First-principles data

Calculations on Zr2MoRu3Si3 (Amm2) (+1.5% biaxial strain in the (001) plane) with AM05 yield a mean density of states in a window of roughly ±0.2 eV centred on EF of 0.627 states/eV per atom.

With PW91, we obtain for HfN (P6_3/mmc) (+3.6% strain along [0001], no Poisson relaxation) a mean density of states in a window of roughly ±0.2 eV centred on EF of 0.293 states/eV per atom.

Calculations on WZrS4 (P-6m2) (under biaxial strain of +3% in the (0001) plane, other dimensions fixed) with PBE+D3(BJ) (remark: doubtful: the k-mesh, or the interpolation on it, may be too coarse) yield a mean density of states in a window of roughly ±0.2 eV centred on EF of 0.197 states/eV per atom.

With DFT-LDA, we obtain for Ge2SbGaTe5 (P3m1) (under biaxial strain of +2.4% in the (0001) plane, other dimensions fixed) (remark: doubtful: the k-mesh, or the interpolation on it, may be too coarse) a mean density of states in a window of roughly ±0.2 eV centred on EF of 0.270 states/eV per atom.

Calculations on PdPt2 (P-3m1) with r2SCAN meta-GGA yield a mean density of states in a window of roughly ±0.2 eV centred on EF of 1.771 states/eV per atom and a mean magnitude of the group velocity on the Fermi surface of 3.495 10⁵ m/s.

With r2SCAN meta-GGA, we obtain for SrFeNO2 (P4/mmm) a mean density of states in a window of roughly ±0.2 eV centred on EF of 0.434 states/eV per atom, a spin polarization near EF of 52.68 % and a maximum site-projected spin moment of 2.914 μ_B.

With DFT-LDA, we obtain for Fe5Co2Ni3 (P4/mmm) ([001], [110] shear strain component = +3.38%) a mean density of states in a window of roughly ±0.2 eV centred on EF of 1.273 states/eV per atom, a spin polarization near EF of 16.02 % and a maximum site-projected spin moment of 2.435 μ_B.

With GGA-PBEsol, we obtain for SrCu2Sb2 (P4/nmm) a mean density of states in a window of roughly ±0.2 eV centred on EF of 0.298 states/eV per atom.